crystal & symmetry & functional & net magnetization [μ_B/atom] \\
\hline
MnNi₄Ga₃ & No. 166 & r²SCAN & 0.6 \\
Cs2AgGaBr4Cl2 & I4/mmm & r2SCAN+rVV10 & 0.0 \\
Heusler YPd₂Sb & - & r²SCAN & 0.0 \\
Rb₄Au₇Sn₂ & No. 166 & r²SCAN & 0.0 \\